Calculated properties

1. ferroelectric orthorhombic HfO2, Lu_Hf, charge 0, spin 1/2, about C1 symmetry, nucleus: Lu with 7 O at 2.13 to 2.43 Å, part of the defect, 4.66 Å from the atom with the most spin: DFT-HSE06 (remark: a lower, rearranged state exists; the defect's images may have set the spin's place; the electron may be partly the host's own; the isotropic part lacks core polarization) ¹⁷⁵Lu isotropic hyperfine coupling constant A_iso -1.79 MHz, anisotropic ¹⁷⁵Lu hyperfine constant b (A∥ = a + 2b) 9.03 MHz